DFT results

| crystal | symmetry | system | theory | remark | ΔQ (+1/0) [amu^½ Å] | largest shift in atomic position between the relaxed +1 and 0 charge states [Å] |
|---|---|---|---|---|---|---|
| monoclinic HfO2 | P21/c | N on O's site, on the O site with 3 Hf neighbours at a mean 2.08 Å, net spin 0 μB at charge +1 and 1 μB at charge 0 | HISS | one charge is never the lowest (negative U) | 6.09 | 0.85 |